r²SCAN run on Ag2Cu3 (I4/mmm) finished: volume = 13.8 Å³ per atom
MS1 run on Zr2PdSi2 (No. 71), uniaxial strain ∥ [010]: +3% finished: density of states within about 0.2 eV of the Fermi level = 0.557 states/eV per atom, energy relative to the unstrained cell = 9.444 meV/atom, uniaxial stress, positive in tension = 5.902 GPa
WC run on Cd3ZnS4 (R-3m), at 12 GPa finished: calculated band gap = 0.00 eV
LDA run on Ba2CoMoO6 (Fm-3m) finished: calculated band gap = 0.00 eV
LDA+SOC run on Ni3Al (I4/mmm) finished: density of states within about 0.2 eV of the Fermi level = 1.190 states/eV per atom
vdW-DF-cx run on Li2NiBr5 (Cm) finished: largest spin moment on one atom = 0.268 μB
r2SCAN+D3(BJ) run on W3Se5Te (Cm) (remark: doubtful: it includes the strain energy of another functional's geometry) finished: formation energy = -0.51 eV per atom
PBEsol run on LiMgPtBi (No. 216) (remark: without LO-TO splitting) finished: highest zone-center phonon frequency = 296 cm⁻¹
GFN1-xTB (tight binding) run on Ir7Al (No. 225) finished: volume = 14.3 Å³ per atom
OFR2 run on Rb2NiF5 (No. 123), spin-unpolarized finished: calculated band gap = 0.00 eV
HSE06 run on Ti3C2 (No. 164) finished: bulk modulus = 171 GPa
vdW-DF-cx run on Au2Cu3 (No. 166) (remark: doubtful: it includes the strain energy of another functional's geometry) finished: formation energy = 0.07 eV per atom
PET-OMat-S+D3(BJ) (machine-learned potential) run on ordered Cd0.375Hg0.625O (No. 1) finished: volume = 15.1 Å³ per atom
r²SCAN run on Ni2Ge (No. 189) finished: lattice constant a = 6.480 Å, lattice constant c = 2.893 Å, density = 8.998 g/cm³, mean distance to the nearest neighbour = 2.367 Å, shortest distance from Ge to its first shell of neighbours = 2.325 Å, longest distance from Ge to its first shell of neighbours = 2.497 Å
r²SCAN run on Hg2GeSiP4 (No. 82) finished: lattice constant a = 5.691 Å, lattice constant c = 10.75 Å, density = 5.972 g/cm³, mean distance to the nearest neighbour = 2.341 Å
PBEsol run on Ga2B5N6P (No. 160), (0001) in-plane biaxial strain of +1% finished: density of states within about 0.4 eV of the Fermi level = 0.043 states/eV per atom, energy relative to the unstrained cell = 2.278 meV/atom, mean in-plane stress, positive in tension = 4.876 GPa
PBEsol run on Cu6Hf2TaAs6 (No. 162), (11-20) in-plane biaxial strain of -3% finished: density of states within about 0.4 eV of the Fermi level = 0.375 states/eV per atom, energy relative to the unstrained cell = 16.82 meV/atom, mean in-plane stress, positive in tension = -5.596 GPa
MACE-MPA-0 (machine-learned potential) run on ErPSe4 (No. 141) (remark: doubtful: it relaxed to a cell whose proportions differ from the given one's by over 8%) finished: elastic constant C44 = 15.43 GPa, Poisson's ratio (Hill average) = 0.330, longitudinal speed of sound in a polycrystal = 2.987 km/s, transverse speed of sound in a polycrystal = 1.504 km/s, elastic Debye temperature = 161.5 K
WC run on Ba4P2S (No. 227) (remark: doubtful: it includes the strain energy of another functional's geometry) finished: formation energy = -1.27 eV per atom
HSE12 run on Hg3MgS4 (Amm2), +1.2% shear strain between [001] and [010] finished: calculated smallest direct gap = 1.459 eV
HSE06 run on IrCo2Cu2Al (No. 44), at 12 GPa finished: calculated band gap = 0.00 eV
rev-vdW-DF2 run on AuSnBi (No. 216) finished: density of states within about 0.2 eV of the Fermi level = 0.407 states/eV per atom, mean Fermi velocity = 7.294 10⁵ m/s, energy relative to the I4mm structure = -28.17 meV/atom
PBEsol run on AgAu4SbSn2 (Pmm2) finished: density of states within about 0.2 eV of the Fermi level = 0.330 states/eV per atom
PBEsol+DMFT run on Mn6C2O (No. 136) finished: largest lasting moment of a d shell in the paramagnet = 2.951 μB, largest instantaneous moment of a d shell = 3.285 μB
WC run on Nb2Co (No. 164) finished: net magnetic moment = 0.35 μB per atom
PBEsol run on Gd3S2F4 (No. 139) finished: lattice constant a = 3.869 Å, lattice constant c = 19.34 Å, density = 7.017 g/cm³, mean distance to the nearest neighbour = 2.506 Å
LDA run on CaSn2Te3 (No. 71) finished: shear modulus (Hill average) = 27.91 GPa, Young's modulus (Hill average) = 70.46 GPa, Poisson's ratio (Hill average) = 0.262, longitudinal speed of sound in a polycrystal = 3.833 km/s, transverse speed of sound in a polycrystal = 2.177 km/s
PBEsol run on Au5YS4 (No. 2) finished: formation energy = -0.46 eV per atom
HISS run on Nb3Mo13 (No. 38), at 5 GPa finished: calculated band gap = 0.00 eV
PBEsol run on TaCuB (No. 63), at 8 GPa finished: calculated band gap = 0.00 eV
DD-r2SCANH run on Ca2SiS4 (No. 11) finished: calculated band gap = 4.20 eV
BEEF-vdW run on MnIrO4 (No. 4), in the unit cell of MnCoO4 finished: net magnetic moment = 0.51 μB per atom